| Compound | Symmetry | Case | Functional | Remark | Conduction-band effective mass [m_0] | measured |
|---|---|---|---|---|---|---|
| Mg3Hg2S4Se | R3m | in the unit cell of Pb2Mg3S4Se | mBJ | - | 0.29 | - |
| Bi2Ca4O | I4/mmm | +2.4% shear, axes [001] and [100] | hybrid DFT (HSE06) | - | 0.24 | - |
| SnO2 | P6222 | - | rev-vdW-DF2 | - | 0.36 | SnO2 (P42/mnm): electron mass = 0.3 m_e (density-of-states) |
| CaSr2BaS4 | Cmmm | biaxial ε_∥ = -1%, (001) plane | DFT (r2SCAN) | doubtful | 0.43 | - |
| CdPbSe2 | P63mc | [11-20] axis strained uniaxially by -3% | GLLB-SC | - | 0.30 | - |
| C10H22MnN4O16P4 | P-1 | P = 5 GPa | rev-vdW-DF2+U | doubtful | 6.79 | - |
| ZnHg2MgTe4 | Pmm2 | - | DFT-PBEsol | - | 0.04 | - |
| CuBS2 | P21 | +1.5% uniaxial strain along [001], other dimensions held | hybrid DFT (HSE06) | doubtful | 1.02 | - |